DFT results

PET-MAD-S 1.6 (machine-learned potential) gives Cs2 I6 Th1 [Fm-3m, cubic] a bulk modulus of 9 GPa.

DFT-PBEsol predicts that Ge1 Mo1 Si3 W1 [Cmcm, orthorhombic] has a bulk modulus of 216 GPa.

PET-OMat-S (machine-learned potential) predicts that P1 Sc1 Se1 Zr1 [R3m, rhombohedral] has a bulk modulus of 99 GPa.

DFT-PBEsol predicts that Al3 In1 La4 Zn4 [Pm, monoclinic] has a bulk modulus of 59 GPa.

DFT-r2SCAN gives Co2 Fe3 Ni2 Pt7 [P4/mmm, tetragonal] a bulk modulus of 224 GPa.

DFT-HSE06 predicts that Cd1 La1 Mg5 Y1 [P4/mmm, tetragonal] has a bulk modulus of 42 GPa.

DFT-PBEsol gives MgHg2Zn2Te5 [I-4m2] a bulk modulus of 44 GPa.

DFT-r2SCAN gives BeZnTeS [Cm] a bulk modulus of 68 GPa.

PET-OMat-S (machine-learned potential) predicts that Al1 Ga4 Rh1 [I4/mcm, tetragonal] has a bulk modulus of 89 GPa.

DFT-PBEsol predicts that ordered Mg0.25Cd0.75Te [P-43m, cubic] has a bulk modulus of 40 GPa.

DFT-r2SCAN predicts that Ti5NbZn6 [Immm] (remark: doubtful) has a bulk modulus of 122 GPa.

DFT-HSE06 predicts that Mg5 Sr1 [P6/mmm, hexagonal] has a bulk modulus of 30 GPa.

DFT-r2SCAN gives Ag1 Au1 In1 Pd1 [I-4m2, tetragonal] a bulk modulus of 129 GPa.

DFT-PBEsol gives Al3 As4 B1 [Cm, monoclinic] a bulk modulus of 81 GPa.

DFT-r2SCAN predicts that In1 O14 Sc3 Si4 [R-3m, rhombohedral] has a bulk modulus of 266 GPa.

DFT (LDA) gives antiperovskite Ba3SnO [Pm-3m] a bulk modulus of 45 GPa.

DFT-PBEsol predicts that CsSnF2Br [Cm] has a bulk modulus of 10 GPa.

DFT-r2SCAN gives Ca1 Mg1 P2 Sr1 [Cmc2_1, orthorhombic] a bulk modulus of 49 GPa.

PET-OMat-S (machine-learned potential) predicts that Nb1 Ni2 Ti1 Zn2 [P-3m1, trigonal] has a bulk modulus of 149 GPa.

PET-OMAD-S+D3(BJ) (machine-learned potential) gives Al1 As3 Ga4 P2 [Cm, monoclinic] a bulk modulus of 76 GPa.

DFT-PBEsol gives Al2 Ga2 Mn3 [C2/m, monoclinic] a bulk modulus of 133 GPa.

DFT-r2SCAN predicts that Ca1 Pb2 Sn1 Te4 [P2/m, monoclinic] has a bulk modulus of 42 GPa.

MACE-MPA-0 (machine-learned potential) gives Ru1 Ta5 [C2/m, monoclinic] a bulk modulus of 253 GPa.

r2SCAN+D3(BJ) predicts that Ga2 In2 Se3 Te1 [Pm, monoclinic] has a bulk modulus of 27 GPa.

DFT-PBEsol predicts that Z-phase TaCrN [P4/nmm, tetragonal] has a bulk modulus of 324 GPa.

DFT-PBEsol predicts that LiCaAs [P4/nmm] has a bulk modulus of 47 GPa.

PET-OMAD-S (machine-learned potential) gives Al1 Sr6 Zn5 [Cmmm, orthorhombic] a bulk modulus of 29 GPa.

DFT-PBEsol predicts that Cl4 Mg1 Tl2 [C2/m, monoclinic] has a bulk modulus of 18 GPa.

DFT-PBEsol gives Nb1 Si6 Ti2 [C222, orthorhombic] a bulk modulus of 166 GPa.

HSE12 gives Mg6 Se5 Te1 [C2/m, monoclinic] a bulk modulus of 63 GPa.

DFT-r2SCAN predicts that Mg3 Sn3 Ta2 Zn3 Zr1 [P-1, triclinic] has a bulk modulus of 97 GPa.

DFT-PBEsol gives Ag1 Al1 Co2 [P3m1, trigonal] a bulk modulus of 154 GPa.